Computed values

formula, case, method, remark, result
a 4-layer stack of MoSe2 in AbA BcB AbA BaB stacking, "sites lettered from the bottom, anions in capitals", HSE06 on r²SCAN+rVV10 geometries, not checked against measurements, valence band maximum relative to the vacuum above (at Γ) -5.424 eV; share of the valence band maximum on layer 1 from the bottom 12 %; share of the valence band maximum on layer 2 from the bottom 47 %; share of the valence band maximum on layer 3 from the bottom 35 %; share of the valence band maximum on layer 4 from the bottom 6 %; conduction band minimum relative to the vacuum above (at 0.56 of the way from Γ to K) -3.884 eV
5-layer stack of WSe2 in AbA BcB CaC BcB CbC stacking, "sites labeled bottom to top, uppercase for anions and lowercase for cations", rev-vdW-DF2, not checked against measurements, valence band maximum relative to the vacuum above -5.066 eV; conduction band minimum relative to the vacuum above -4.017 eV
H-MoSTe/MoSe₂ heterobilayer with AbA CaC stacking (top layer S-Mo-Te from the bottom up), "stacking listed bottom to top, anions in uppercase, layers strained to a common in-plane lattice constant", r²SCAN+rVV10, not checked against measurements, valence band maximum relative to the vacuum above (at Γ) -3.842 eV; share of the valence band maximum on layer 1 from the bottom 61 %; share of the valence band maximum on layer 2 from the bottom 39 %; conduction band minimum relative to the vacuum above (at 0.56 of the way from Γ to K) -3.336 eV; share of the conduction band minimum on layer 1 from the bottom 2 %; share of the conduction band minimum on layer 2 from the bottom 98 %
3-layer WS₂ with AbA BcB AbA stacking, "sites labeled bottom to top, uppercase for anions and lowercase for cations", rev-vdW-DF2 with spin-orbit coupling, not checked against measurements, valence band maximum relative to the vacuum above (at Γ) -5.383 eV; share of the valence band maximum on layer 1 from the bottom 20 %; share of the valence band maximum on layer 2 from the bottom 61 %; share of the valence band maximum on layer 3 from the bottom 20 %; conduction band minimum relative to the vacuum above (at 0.53 of the way from Γ to K) -4.303 eV; share of the conduction band minimum on layer 1 from the bottom 31 %
"stack of α-In2Se3-type In2S3 (fourfold side up), α-In2Se3-type In2S3 (fourfold side down) and α-In2Se3-type In2S3 (fourfold side down) (bottom to top) in AcBbA BaAcB AbBcA stacking", "sites labeled bottom to top, uppercase for anions and lowercase for cations", DFT (LDA), "not checked against measurements; rough, as the gap is nearly or fully closed", valence band maximum relative to the vacuum above -7.172 eV; conduction band minimum relative to the vacuum above -7.212 eV
5-layer stack of MoS2 in AbA CaC AbA BcB CbC stacking, "sites labeled bottom to top, uppercase for anions and lowercase for cations", rev-vdW-DF2 with spin-orbit coupling, not checked against measurements, valence band maximum relative to the vacuum above (at Γ) -5.573 eV; share of the valence band maximum on layer 1 from the bottom 2 %; share of the valence band maximum on layer 2 from the bottom 12 %; share of the valence band maximum on layer 3 from the bottom 34 %; share of the valence band maximum on layer 4 from the bottom 41 %; share of the valence band maximum on layer 5 from the bottom 11 %
AbC AcB-stacked antiparallel bilayer SnS₂, "compressed along the stacking direction at 2 GPa, stacking written bottom first, anions in caps", optB86b-vdW, not checked against measurements, valence band maximum relative to the vacuum above -6.770 eV; conduction band minimum relative to the vacuum above -5.461 eV
5-layer stack of BN in Ab Ca Ac Cb Bc stacking, "sites labeled bottom to top, uppercase for anions and lowercase for cations", DFT (LDA), not checked against measurements, valence band maximum relative to the vacuum above -6.001 eV; conduction band minimum relative to the vacuum above -1.956 eV
4-layer stack of InSe in AbbA BccB CbbC BaaB stacking, "sites labeled bottom to top, uppercase for anions and lowercase for cations", DFT (LDA), not checked against measurements, valence band maximum relative to the vacuum above -5.576 eV; conduction band minimum relative to the vacuum above -4.878 eV
"MoSSe/MoSe₂ heterobilayer with AbA BaB stacking (MoSSe on top, Se-Mo-S from bottom to top)", "stacking listed bottom to top, anions in uppercase, layers strained to a common in-plane lattice constant", r²SCAN+rVV10, not checked against measurements, valence band maximum relative to the vacuum above (at Γ) -6.031 eV; share of the valence band maximum on layer 1 from the bottom 21 %; share of the valence band maximum on layer 2 from the bottom 79 %; conduction band minimum relative to the vacuum above (at K) -4.721 eV; share of the conduction band minimum on layer 1 from the bottom 0.00 %; share of the conduction band minimum on layer 2 from the bottom 100 %
1L-InSe on polar 1L α-In₂Se₃, "1×1 on 1×1 supercell, polar layer strained to match, polarization pointing away from InSe, which sits on the sixfold-coordinated side", HSE06 on r²SCAN+rVV10 geometries, not checked against measurements, valence band maximum relative to the vacuum above (at 0.26 of the way from Γ to K) -6.341 eV; share of the valence band maximum on layer 1 from the bottom 17 %; share of the valence band maximum on layer 2 from the bottom 83 %; conduction band minimum relative to the vacuum above (at Γ) -5.243 eV; share of the conduction band minimum on layer 1 from the bottom 92 %; share of the conduction band minimum on layer 2 from the bottom 8 %
bilayer of α-In2Se3-type Ga2Se3 (fourfold side down) on α-In2Se3-type Ga2Se3 (fourfold side up) in AcBbA CbBaC stacking, "sites labeled bottom to top, uppercase for anions and lowercase for cations", DFT (LDA), not checked against measurements, valence band maximum relative to the vacuum above -6.163 eV; conduction band minimum relative to the vacuum above -5.382 eV
"vertical heterostructure of bottom MoS₂ (AbA), middle WS₂ (BaB) and top WS₂ (AcA) monolayers", "stacking listed bottom to top, anions in uppercase, layers strained to a common in-plane lattice constant", optB86b-vdW, not checked against measurements, valence band maximum relative to the vacuum above -5.469 eV; conduction band minimum relative to the vacuum above -4.400 eV
"a stack of MoSe2, MoSe2 and WSe2 (bottom to top) in AbA BaB CbC stacking", "sites lettered from the bottom, anions in capitals, strained to a common lattice", rev-vdW-DF2, not checked against measurements, valence band maximum relative to the vacuum above -5.173 eV; conduction band minimum relative to the vacuum above -4.137 eV
bilayer H-MoTe₂ at 0° twist with the stacking sequence AbA BcB, "compressed along the stacking direction at 8 GPa, stacking written bottom first, anions in caps", r²SCAN+rVV10, not checked against measurements, valence band maximum relative to the vacuum above (at Γ) -4.416 eV; share of the valence band maximum on layer 1 from the bottom 47 %; share of the valence band maximum on layer 2 from the bottom 53 %; conduction band minimum relative to the vacuum above (at K) -4.143 eV; share of the conduction band minimum on layer 1 from the bottom 100 %; share of the conduction band minimum on layer 2 from the bottom 0.00 %
monolayer H-MoTe2 on a polar monolayer of α-In2Se3, "2×2 on √3×√3 cells, rotated by 30°, the polar layer strained to fit, the polar layer's dipole towards H-MoTe2, which lies on its fourfold side", rev-vdW-DF2, not checked against measurements, valence band maximum relative to the vacuum above -5.091 eV; conduction band minimum relative to the vacuum above -4.349 eV
single-layer ZrSe₂ capped with an oppositely oriented HfSe₂ monolayer in the AbC AcB arrangement, "stacking listed bottom to top, anions in uppercase, layers strained to a common in-plane lattice constant", rev-vdW-DF2 with spin-orbit coupling, not checked against measurements, valence band maximum relative to the vacuum above (at Γ) -5.422 eV; share of the valence band maximum on layer 1 from the bottom 81 %; share of the valence band maximum on layer 2 from the bottom 19 %; conduction band minimum relative to the vacuum above (at M) -5.238 eV; share of the conduction band minimum on layer 1 from the bottom 99 %; share of the conduction band minimum on layer 2 from the bottom 1 %
monolayer GaSe on a polar monolayer of α-In2Se3-type Ga2Se3, "1×1 on 1×1 cells, the polar layer strained to fit, the polar layer's dipole away from GaSe, which lies on its sixfold side", r²SCAN+rVV10, not checked against measurements, valence band maximum relative to the vacuum above (at 0.21 of the way from Γ to K) -5.937 eV; share of the valence band maximum on layer 1 from the bottom 15 %; share of the valence band maximum on layer 2 from the bottom 85 %; conduction band minimum relative to the vacuum above (at M) -4.813 eV; share of the conduction band minimum on layer 1 from the bottom 97 %; share of the conduction band minimum on layer 2 from the bottom 3 %
a bilayer of H-MoSTe (Te-Mo-S from the bottom) on WSe2 in AbA BaB stacking, "sites lettered from the bottom, anions in capitals, strained to a common lattice", DFT (LDA), not checked against measurements, valence band maximum relative to the vacuum above -6.170 eV; conduction band minimum relative to the vacuum above -5.239 eV
a parallel bilayer of CdI2-type CaCl2 on InSe in AbbA CaB stacking, "sites lettered from the bottom, anions in capitals, strained to a common lattice", rev-vdW-DF2, not checked against measurements, valence band maximum relative to the vacuum above -6.080 eV; conduction band minimum relative to the vacuum above -4.618 eV
single WSe₂ sheet on a polar monolayer In₂S₃ substrate of the α-In₂Se₃ structure type, "(2×2)/(√3×√3)R30° supercell, polar layer strained to match, polarization pointing away from WSe₂ on its octahedral side", rev-vdW-DF2, "not checked against measurements; rough, as the gap is nearly or fully closed", valence band maximum relative to the vacuum above -5.326 eV; conduction band minimum relative to the vacuum above -5.330 eV
AbC AcB-stacked antiparallel bilayer SnSe₂, "anion sites in capitals, lowest plane first, at a biaxial strain of -4%", optB86b-vdW, not checked against measurements, valence band maximum relative to the vacuum above -5.606 eV; conduction band minimum relative to the vacuum above -5.281 eV